Computed values

formula & case & theory & remark & diffusion jump length λ [Å] & Δr_max of the glass atoms (initial to final state of the jump) [Å] & diffusion barrier of that individual hop from its less stable site, with coarser settings [eV] & migration energy E_m for that individual jump from its deeper side, computed with coarser settings [eV] \\
\hline
HfAl2O5 glass & one triplet O2 molecule, at one cell's bottleneck, in a ring of 3 Al, 1 Hf and 4 O atoms, centred 1.84 Å from the nearest atom of the undisturbed glass, closest contact O to O 2.11 Å & r²SCAN+rVV10 & a learned potential made the glass; bonds of the glass change; the search can miss sites where the gas takes an electron or reacts; for the intact gas, which may also react with the glass; the gas is partly an ion, which semilocal DFT favours; some of the gas's spin passes to the glass; another electronic state may be lower; a lower path may be missing & 4.6 & 0.8 & 1.76 & 2.12 \\
CaMgSi2O6 glass & one triplet O2 molecule, at one cell's bottleneck, in a ring of 2 Ca, 1 Mg, 4 Si and 7 O atoms, centred 2.2 Å from the nearest atom of the undisturbed glass, closest contact O to O 2.40 Å & r²SCAN+rVV10 & a learned potential made the glass; bonds of the glass change; the search can miss sites where the gas takes an electron or reacts & 7.0 & 0.1 & 1.23 & 1.31 \\
GeSe2 glass & one CO2 molecule, bottleneck geometry for a single cell: centre to nearest atom of the empty glass 2.28 Å, shortest guest–glass separation O···Se 3.00 Å & r²SCAN+rVV10 & a learned potential made the glass & 2.6 & 0.4 & 0.14 & 0.27 \\